Simulation summary

At the DFT (PBEsol) level, GdBiSO2 [Cm] shows a formation energy from the elements of -1.87 eV atom⁻¹.
At the vdW-DF-C09 level, tetragonal platinum cobalt nickel germanide Pt$_2$CoNiGe$_2$ [P$\bar{4}$m2] (remark: doubtful: it includes the strain energy of another functional's geometry) shows a formation energy from the elements of -0.27 eV atom⁻¹.
According to DFT-LDA, trigonal Ni$_8$AuAgSn$_2$ intermetallic [P3m1] (remark: doubtful: it includes the strain energy of another functional's geometry) has a formation energy from the elements of -0.03 eV atom⁻¹.
At the DFT-LDA level, monoclinic tin molybdenum selenide SnMoSe$_4$ [C2/m] (remark: doubtful: it includes the strain energy of another functional's geometry) shows a formation energy from the elements of -0.33 eV atom⁻¹.
At the DFT (PBEsol) level, GeV2C2Sn [I-4m2] shows a formation energy from the elements of 0.69 eV atom⁻¹.
At the AM05 level, MnP-type palladium monogermanide [Pnma] (remark: doubtful: it includes the strain energy of another functional's geometry) shows a formation energy from the elements of -0.50 eV atom⁻¹.
According to r2SCAN+D3(BJ), monoclinic C$_3$Cl$_3$N$_3$ [C2/c] (remark: doubtful: it includes the strain energy of another functional's geometry) has a formation energy from the elements of -0.08 eV atom⁻¹.
According to BEEF-vdW, orthorhombic calcium copper oxide CaCu$_2$O$_3$ [Cmmm] (remark: doubtful: it includes the strain energy of another functional's geometry) has a formation energy from the elements of -1.37 eV atom⁻¹.
At the vdW-DF level, monoclinic strontium calcium thallium arsenide Sr$_2$CaTl$_2$As$_4$ [C2/m] (remark: doubtful: it includes the strain energy of another functional's geometry) shows a formation energy from the elements of -0.69 eV atom⁻¹.
According to r2SCAN meta-GGA, tetragonal platinum germanide Pt$_8$Ge [I4/mmm] has a formation energy from the elements of -0.09 eV atom⁻¹.
At the HSE06 hybrid DFT level, orthorhombic Nb$_2$Pd$_3$Pt$_3$ intermetallic [Pmmm] shows a formation energy from the elements of -0.71 eV atom⁻¹.
According to MS-PBEl, tetragonal Br$_2$Cl$_4$CsIrRb [I$\bar{4}$m2] (remark: doubtful: it includes the strain energy of another functional's geometry) has a formation energy from the elements of -1.07 eV atom⁻¹.